| crystal | space group | system | theory | remark | result |
|---|---|---|---|---|---|
| molybdenite (molybdenum disulfide) | #194 | nitrogen incorporated on the sulfur sublattice paired with a molybdenum-site vacancy (N_S–V_Mo) | r2SCAN | N_S–v_Mo can rearrange into a lower defect | binding energy of the complex ((N_S-V_Mo)⁰ from N_S⁰ + V_Mo⁰, positive means attraction) 0.12 eV |
| m-hafnium oxide | - | niobium incorporated on the hafnium sublattice paired with a hafnium-site vacancy (Nb_Hf–V_Hf) | HSE06 | Nb_Hf–v_Hf(-4) may not be converged; Nb_Hf–v_Hf can rearrange into a lower defect; v_Hf(-4) may not be converged | binding energy of the complex ((Nb_Hf-V_Hf)⁻⁴ from Nb_Hf⁰ + V_Hf⁻⁴, positive means attraction) 0.42 eV |
| HfZrO4 | Pc | La on Hf's site next to Y on Hf's site, an ordered alloy | HSE06 | - | binding energy of the complex ((La_Hf-Y_Hf)⁰ from La_Hf⁰ + Y_Hf⁰, positive means attraction) 0.81 eV; binding energy of the complex ((La_Hf-Y_Hf)⁻² from La_Hf⁻¹ + Y_Hf⁻¹, positive means attraction) -0.18 eV |
| 4H-SiC | P63mc | P on C's site next to P on Si's site | HSE06 | - | binding energy of the complex (EF at the VBM, positive means attraction) -0.41 eV; binding energy of the complex (EF at midgap, positive means attraction) -0.41 eV; binding energy of the complex (EF at the CBM, positive means attraction) 0.94 eV; binding energy of the complex (neutral defects, positive means attraction) 0.94 eV |
| wurtzite aluminum nitride | - | lithium incorporated on the aluminum sublattice paired with sulfur incorporated on the nitrogen sublattice (Li_Al–S_N) | HSE06 | - | binding energy of the complex (EF at the VBM, positive means attraction) 1.14 eV; binding energy of the complex (EF at midgap, positive means attraction) 1.97 eV; binding energy of the complex (EF at the CBM, positive means attraction) 1.66 eV; binding energy of the complex (neutral defects, positive means attraction) 5.67 eV |
| hexagonal boron nitride | - | carbon incorporated on the nitrogen sublattice paired with a boron-site vacancy (C_N–V_B) | HSE06 | C_N–v_B(-3) may not be converged; C_N–v_B can rearrange into a lower defect; v_B(-3) may not be converged; v_B can rearrange into a lower defect | binding energy of the complex (EF at the CBM, positive means attraction) -1.74 eV |
| β-Si3N4 | P63/m | C on N's site next to Hf on Si's site | HSE06 | - | binding energy of the complex (EF at the VBM, positive means attraction) -0.42 eV; binding energy of the complex (EF at midgap, positive means attraction) -0.30 eV; binding energy of the complex (neutral defects, positive means attraction) -0.56 eV |
| theta-alumina | - | hafnium incorporated on the aluminum sublattice paired with hafnium incorporated on the aluminum sublattice (Hf_Al–Hf_Al) | HSE06 | - | binding energy of the complex (EF at the VBM, positive means attraction) -0.40 eV; binding energy of the complex (EF at midgap, positive means attraction) -0.40 eV; binding energy of the complex (neutral defects, positive means attraction) 0.95 eV |
| rutile GeO2 | P42/mnm | As on Ge's site next to N on O's site | PBE0 | - | binding energy of the complex ((As_Ge-N_O)⁺¹ from As_Ge⁺¹ + N_O⁰, positive means attraction) 0.18 eV; binding energy of the complex ((As_Ge-N_O)⁰ from As_Ge⁺¹ + N_O⁻¹, positive means attraction) 0.88 eV |
| MgO | Fm-3m | Na on Mg's site next to interstitial H | HSE06 | - | binding energy of the complex ((Na_Mg-H_i)⁰ from Na_Mg⁻¹ + H_i⁺¹, positive means attraction) 0.83 eV; binding energy of the complex ((Na_Mg-H_i)⁻² from Na_Mg⁻¹ + H_i⁻¹, positive means attraction) -0.28 eV |
| alpha-quartz SiO2 | P3221 | B on Si's site next to Zr on Si's site | HSE06 | the host may rearrange around B_Si–Zr_Si(+1) | binding energy of the complex ((B_Si-Zr_Si)⁺¹ from B_Si⁺¹ + Zr_Si⁰, positive means attraction) 0.58 eV |
| ZrSiO4 | I41/amd | La on Zr's site next to P on Si's site | HSE06 | - | binding energy of the complex ((La_Zr-P_Si)⁺¹ from La_Zr⁰ + P_Si⁺¹, positive means attraction) 0.26 eV; binding energy of the complex ((La_Zr-P_Si)⁰ from La_Zr⁻¹ + P_Si⁺¹, positive means attraction) 0.49 eV; binding energy of the complex ((La_Zr-P_Si)⁻² from La_Zr⁻¹ + P_Si⁻¹, positive means attraction) 0.10 eV |